Simulation summary

We ran HSE06 at r²SCAN's lattice on the H interstitial paired with Y replacing Zr in HfZrO$_4$ (Pc, monoclinic) (polar orthorhombic phase, alternating Hf and Zr (001) layers, charge state 0, C1 symmetry) and found that its H–O bond length at the defect is 0.969 Å and its H···A distance (A = nearest acceptor faced by the defect H, here O) is 2.07 Å.

We ran LAK ΔSCF on r²SCAN geometries on an N atom (bonded to 5 Ti at 2.08 to 2.19 Å; 2.9 Å from the defect's centre; in the electrode's outer plane) at F on N's site (in the electrode's outer plane) in a stack of monoclinic HfO$_2$(010) slab contacted on both sides by TiN(001), with a surplus of 3.7 O atoms nm⁻² (remark: atoms' shifts narrowly missed their lab check; one small model of the interface) and found that its XPS binding-energy shift of N 1s from the same atom's defect-free value is -0.17 eV.

We ran HSE06 on r²SCAN+rVV10 geometries on rock salt AlN with Sc on 25% of the cation sites (stress-free, one quasi-random Al36Sc12N48 cell) (remark: the same calculation in r2SCAN+rVV10 missed its lab check) and found that its energy relative to the wurtzite phase is 171.3 meV per formula unit.

We ran r²SCAN ΔSCF on HSE06 geometries on a Zn atom (bonded to 4 O at 1.98 to 2.07 Å; 0.5 Å into the ZnO from the interface) in a stack of a-Al$_2$O$_3$/ZnO(11$\bar{2}$0) (remark: atoms' shifts narrowly missed their lab check; one small model of the interface) and found that its ΔE$_B$(Zn 2p) referenced to the average line position inside the ZnO is 0.39 eV.

We ran r2SCAN meta-GGA on the 13 O atoms (those within 4 Å of the defect) at an O vacancy (charge +2; the missing O was bonded to 2 Ga and 1 Zn; nearest metals Ga at 2.0 Å, Zn at 2.4 Å, Ga at 2.9 Å, Ga at 3.0 Å and Ga at 3.1 Å) in amorphous Ga-Zn oxide (Ga:Zn = 5:1) (remark: not checked against measurements; a learned potential made the glass; includes a lasting rearrangement of the glass; without the cell's charged background, about 0.2 eV higher per unit of positive charge) and found that its site-averaged initial-state O 1s CLBE shift relative to the same sites without the defect is 0.19 eV.

When gaseous CFBrI2 (name: bromofluorodiiodomethane) is calculated with ωB97M-V//ωB97X-D3(BJ), the cation energy change on optimisation from the neutral molecule's geometry (cation isomerises) is -0.31 eV and the energy of the relaxed anion relative to the anion at the neutral geometry is -0.78 eV.

When an O vacancy in amorphous In-Ga oxide (In:Ga = 3:1) (mean over sites) is calculated with DD-PBE0 (remark: a learned potential made the glass; may be too deep; leaves out levels buried in the valence band, so may be too shallow; some of its traps are shallow in r2SCAN, and may ionise in a larger cell), the occupied Kohn-Sham defect level with respect to the conduction band edge, charge 0 is -1.65 eV.

We ran r²SCAN+rVV10 on one Sb atom on free-standing pristine monolayer 1T-HfSe2 (remark: this method missed its lab check; may not be converged) and found that its depth of the deepest binding site below the free-atom energy (positive if bound) is 0.36 eV, its energy of the transition state for crossing the sheet, with the free atom as zero is 2.41 eV, its ΔE at the most stable site vs. bulk Sb is 2.43 eV and its E$_f$ of the penetration transition state (μ_Sb = bulk Sb) is 5.20 eV.

We ran ωB97M-V//ωB97X-D3(BJ) on gaseous Pd(allyl)(NH2) (name: (allyl)(amido)palladium) and found that its N 2p character of the orbital vacated on vertical ionization is 71 %, its C 2p character of the orbital vacated on vertical ionization is 15 %, its Pd 4d character of the orbital vacated on vertical ionization is 10 % and its RMS radius of the orbital vacated by vertical ionization is 1.8 Å.

When Ar on Ir's site at the 1/2⟨110⟩ 60° dislocation in Ir (Fm-3m) (Burgers vector 1/2⟨110⟩, line along ⟨110⟩, glide plane (111), one defect per 8.1 Å of line) is calculated with GGA-PBEsol (remark: the same calculation in r2SCAN missed its lab check in other metals), the binding energy to the dislocation (positive = attractive) is 2.04 eV.

When F atom loss from gas-phase GaHFCl⁻ to give GaHCl⁻ is calculated with ωB97M-V//ωB97X-D3(BJ) (remark: not checked against measurements), the dissociation energy at 0 K is 4.55 eV.

We ran LAK on 6R-CaSi$_2$ (remark: not checked against measurements) and found that its resistivity–mean free path product for transport along a, constant-λ approximation is 43.2 ×10⁻¹⁶ Ω m², its ρλ along the c axis at constant λ is 89.9 ×10⁻¹⁶ Ω m² and its direction-averaged ρ₀λ product (constant mean free path approximation) is 52.2 ×10⁻¹⁶ Ω m².